Relaxed structures from a DFT study of P substituting for Cu at the Σ5 (310)[001] symmetric tilt grain boundary in fcc Cu; one P atom per 0.20 nm² of boundary, pulled along its normal at 0 K with the lateral lattice held, 40-site bicrystal 3.6 Å across at its narrowest with boundaries 12 Å apart

They can include metastable forms, forms that only their symmetry keeps from distorting, and reference structures, such as a clean host or a free molecule. Many lattices were held, and may come from another functional. Learned potentials proposed many of the starting structures, and made any amorphous part.

A periodic cell (38 Cu and 2 P atoms), relaxed in RPBE with the lattice held, which leaves a tensile stress of 8.3 GPa along z:
40
Lattice="3.6801 0 0 0 5.8187 0 0 0 26.1024" pbc="T T T"
Cu 0.916 1.238 0.07
Cu 2.756 5.355 0.654
Cu 0.916 3.583 1.275
Cu 2.756 1.84 1.886
Cu 0.916 0.094 2.457
Cu 2.756 4.173 3.079
Cu 0.916 2.429 3.71
Cu 2.756 0.698 4.353
Cu 0.916 4.788 4.931
Cu 2.756 3.059 5.549
Cu 0.916 1.322 6.179
Cu 2.757 5.397 6.803
Cu 0.916 3.662 7.398
Cu 2.757 1.918 8.017
Cu 0.916 0.203 8.66
Cu 2.756 4.321 9.229
Cu 0.917 2.498 9.877
Cu 2.757 0.783 10.644
Cu 0.916 4.786 11.183
P 2.756 3.098 11.331
Cu 2.756 4.57 13.124
Cu 0.916 0.455 13.713
Cu 2.756 2.228 14.337
Cu 0.916 3.971 14.943
Cu 2.756 5.716 15.514
Cu 0.916 1.638 16.138
Cu 2.756 3.383 16.768
Cu 0.916 5.115 17.411
Cu 2.756 1.025 17.988
Cu 0.916 2.755 18.606
Cu 2.756 4.493 19.237
Cu 0.916 0.418 19.86
Cu 2.756 2.154 20.455
Cu 0.916 3.898 21.075
Cu 2.756 5.614 21.718
Cu 0.916 1.496 22.287
Cu 2.756 3.32 22.934
Cu 0.916 5.036 23.705
Cu 2.756 1.032 24.236
P 0.916 2.721 24.389

A periodic cell (38 Cu and 2 P atoms), relaxed in RPBE with the lattice held, which leaves a tensile stress of 7.5 GPa along z:
40
Lattice="3.6801 0 0 0 5.8187 0 0 0 26.8208" pbc="T T T"
Cu 0.913 1.494 0.168
Cu 2.753 5.619 0.887
Cu 0.913 3.859 1.522
Cu 2.753 2.129 2.028
Cu 0.913 0.402 2.622
Cu 2.753 4.458 3.276
Cu 0.913 2.709 3.893
Cu 2.753 0.983 4.519
Cu 0.913 5.078 5.095
Cu 2.753 3.342 5.71
Cu 0.913 1.601 6.336
Cu 2.754 5.675 6.963
Cu 0.913 3.945 7.545
Cu 2.753 2.207 8.147
Cu 0.913 0.473 8.798
Cu 2.753 4.6 9.395
Cu 0.914 2.779 9.998
Cu 2.753 1.071 10.656
Cu 0.913 4.999 11.394
P 2.752 3.364 11.473
Cu 2.754 4.318 13.583
Cu 0.914 0.195 14.312
Cu 2.754 1.956 14.945
Cu 0.914 3.685 15.448
Cu 2.754 5.412 16.042
Cu 0.914 1.358 16.698
Cu 2.754 3.108 17.315
Cu 0.914 4.834 17.94
Cu 2.754 0.74 18.516
Cu 0.914 2.477 19.132
Cu 2.754 4.219 19.758
Cu 0.914 0.146 20.384
Cu 2.754 1.876 20.966
Cu 0.914 3.615 21.569
Cu 2.754 5.35 22.22
Cu 0.914 1.223 22.816
Cu 2.754 3.043 23.417
Cu 0.914 4.756 24.082
Cu 2.754 0.825 24.824
P 0.913 2.464 24.889

A periodic cell (38 Cu and 2 P atoms), relaxed in RPBE with the lattice held, which leaves a tensile stress of 6.9 GPa along z:
40
Lattice="3.6801 0 0 0 5.8187 0 0 0 27.5393" pbc="T T T"
Cu 0.912 1.743 0.283
Cu 2.752 0.059 1.129
Cu 0.912 4.126 1.712
Cu 2.752 2.41 2.18
Cu 0.912 0.695 2.795
Cu 2.752 4.731 3.464
Cu 0.912 2.987 4.074
Cu 2.752 1.266 4.683
Cu 0.912 5.361 5.263
Cu 2.752 3.623 5.881
Cu 0.912 1.879 6.501
Cu 2.752 0.137 7.117
Cu 0.912 4.226 7.712
Cu 2.752 2.5 8.303
Cu 0.912 0.759 8.937
Cu 2.753 4.868 9.539
Cu 0.912 3.035 10.188
Cu 2.752 1.371 10.758
Cu 0.912 5.284 11.373
P 2.753 3.693 11.721
Cu 2.753 4.067 14.057
Cu 0.912 5.752 14.916
Cu 2.753 1.686 15.495
Cu 0.912 3.401 15.96
Cu 2.752 5.117 16.577
Cu 0.912 1.084 17.247
Cu 2.752 2.827 17.857
Cu 0.912 4.549 18.465
Cu 2.752 0.453 19.046
Cu 0.912 2.193 19.663
Cu 2.752 3.937 20.284
Cu 0.912 5.679 20.901
Cu 2.752 1.591 21.494
Cu 0.912 3.319 22.085
Cu 2.752 5.06 22.721
Cu 0.912 0.95 23.323
Cu 2.752 2.782 23.965
Cu 0.912 4.449 24.543
Cu 2.753 0.537 25.167
P 0.912 2.132 25.495

A periodic cell (38 Cu and 2 P atoms), relaxed in RPBE with the lattice held, which leaves a tensile stress of 9.7 GPa along z:
40
Lattice="3.6801 0 0 0 5.8187 0 0 0 25.7432" pbc="T T T"
Cu 0.919 1.062 0.025
Cu 2.758 5.184 0.462
Cu 0.918 3.415 1.06
Cu 2.759 1.644 1.811
Cu 0.918 5.704 2.363
Cu 2.758 3.987 2.952
Cu 0.918 2.255 3.603
Cu 2.758 0.513 4.266
Cu 0.918 4.6 4.851
Cu 2.757 2.875 5.472
Cu 0.918 1.142 6.109
Cu 2.757 5.216 6.737
Cu 0.917 3.478 7.353
Cu 2.757 1.735 7.979
Cu 0.917 0.027 8.612
Cu 2.757 4.13 9.185
Cu 0.916 2.309 9.877
Cu 2.757 0.615 10.693
Cu 0.917 4.621 11.065
P 2.757 2.928 11.394
Cu 2.757 4.748 12.895
Cu 0.917 0.627 13.333
Cu 2.758 2.396 13.931
Cu 0.918 4.167 14.682
Cu 2.758 0.107 15.234
Cu 0.918 1.824 15.824
Cu 2.758 3.555 16.474
Cu 0.918 5.298 17.137
Cu 2.758 1.21 17.723
Cu 0.919 2.935 18.345
Cu 2.759 4.668 18.981
Cu 0.919 0.595 19.608
Cu 2.759 2.333 20.224
Cu 0.919 4.075 20.851
Cu 2.759 5.783 21.485
Cu 0.919 1.681 22.056
Cu 2.759 3.501 22.749
Cu 0.919 5.195 23.567
Cu 2.759 1.189 23.937
P 0.919 2.883 24.267

A periodic cell (38 Cu and 2 P atoms), relaxed in RPBE with the lattice held, which leaves a tensile stress of 10.0 GPa along z:
40
Lattice="3.6801 0 0 0 5.8187 0 0 0 25.9228" pbc="T T T"
Cu 0.913 1.075 0.029
Cu 2.754 5.201 0.516
Cu 0.913 3.426 1.093
Cu 2.754 1.664 1.835
Cu 0.914 5.725 2.391
Cu 2.754 4.003 2.988
Cu 0.914 2.271 3.64
Cu 2.754 0.53 4.303
Cu 0.914 4.619 4.89
Cu 2.755 2.894 5.514
Cu 0.915 1.161 6.152
Cu 2.755 5.235 6.783
Cu 0.915 3.498 7.399
Cu 2.755 1.756 8.025
Cu 0.915 0.048 8.664
Cu 2.755 4.151 9.239
Cu 0.916 2.331 9.926
Cu 2.755 0.634 10.746
Cu 0.915 4.638 11.136
P 2.755 2.951 11.446
Cu 2.755 4.732 12.99
Cu 0.915 0.604 13.479
Cu 2.755 2.38 14.054
Cu 0.915 4.141 14.796
Cu 2.755 0.08 15.353
Cu 0.915 1.802 15.95
Cu 2.755 3.534 16.601
Cu 0.914 5.274 17.264
Cu 2.754 1.186 17.852
Cu 0.914 2.91 18.474
Cu 2.754 4.644 19.113
Cu 0.914 0.57 19.744
Cu 2.754 2.306 20.36
Cu 0.914 4.048 20.987
Cu 2.754 5.757 21.625
Cu 0.914 1.653 22.201
Cu 2.754 3.473 22.887
Cu 0.914 5.171 23.705
Cu 2.754 1.167 24.098
P 0.913 2.855 24.405
